Computed values

PBEsol+DMFT predicts that a (110) slab of scandium chromium fluoride (Sc$_2$CrF$_8$) (space group #12) (t$_{film}$ = 15.3 Å) has a largest lasting magnetic moment of any d shell in the paramagnetic regime of 3.935 Bohr magnetons and a maximum short-time (τ = 0) d-shell moment of 3.961 Bohr magnetons.

mBEEF gives Cs2Na2SeTe (space group P4mm) a volume per atom of 37.5 Å^3/atom.

PET-OMat-S+D3(BJ) (machine-learned potential) predicts that a neutral native bromine interstitial in KAs$_4$O$_6$Br (space group #191) (36-atom cell, chemical potentials of the pure elements) has a ΔE$_f$ of 0.98 eV.

HSE06 gives a neutral Se vacancy in a sheet of SbSe2 (48-atom cell, Se-rich) (remark: doubtful: it includes the strain energy of another functional's geometry) a ΔE$_f$ of -0.55 eV.

r²SCAN gives a (010) slab of barium strontium tin antimonide (Ba$_2$SrSn$_2$Sb$_4$) (space group #12) (t$_{film}$ = 5.3 Å) a calculated energy band gap of 0.31 eV.

r²SCAN gives antimony incorporated on the molybdenum sublattice (site 3 of 4) in titanium molybdenum nitride (TiMo$_7$N$_8$) (space group #187) (4.76% Sb doping) a unit cell dimension a of 2.849 angstrom, a lattice parameter c of 23.03 angstrom, a ⟨d⟩ from the doped site to its 6 NNs of 2.424 angstrom and a lattice volume change on a per-atom basis of 1.813 %.

r²SCAN predicts that the (110) surface of FeAsSe (space group P21/c) (11.8 Å film) (remark: doubtful) has a surface energy γ of 1.11 J m-2.

r²SCAN gives Cu substituting for Ni (site 2 of 3) in Co2Pt2Ni3 (space group R3m) (16.7% Cu) a DOS within ~0.4 eV of E$_F$ of 0.961 states/eV per atom, a spin polarization around the Fermi energy of -68.41 % and a largest local spin magnetic moment μ$_{spin}$ of 2.020 Bohr magnetons.

BLYP gives sulfur incorporated on the oxygen sublattice (site 4 of 11) in bismuth tantalum oxide (Bi$_4$Ta$_2$O$_{11}$) (space group #2) (1/22 substitution) (remark: doubtful: it includes the strain energy of another functional's geometry) a substitution energy of 2.93 eV.

r²SCAN predicts that neutral hydrogen in an interstitial position in cesium sodium selenide (CsNaSe) (space group #129) (calculated in a cell of 24 atoms) has a maximum host-atom displacement of 0.120 angstrom.

BEEF-vdW predicts that a neutral vacant scandium site in scandium zinc vanadium oxide (ScZnVO$_4$) (space group #74) (28-atom cell, chemical potentials of the pure elements) (remark: doubtful: it includes the strain energy of another functional's geometry) has a ΔE$_f$ of 5.36 eV.

r2SCAN+D3(BJ) gives a two-dimensional crystal of tantalum molybdenum selenide (TaMoSe$_4$) (space group #51) (4L) a calculated energy band gap of 0.00 eV.